1. luzonite-type Ga0.75Al0.25As, Na_Ga center, ordered alloy: DD-RSH-CAM shortest Na–As bond length, q = 0 2.70 Å, distance of the Na atom from the lattice site, charge 0 0.42 Å, shortest Na–As bond length, q = -1 2.64 Å, distance of the Na atom from the lattice site, charge -1 0.39 Å, shortest Na–As bond length, q = -2 2.61 Å, distance of the Na atom from the lattice site, charge -2 0.04 Å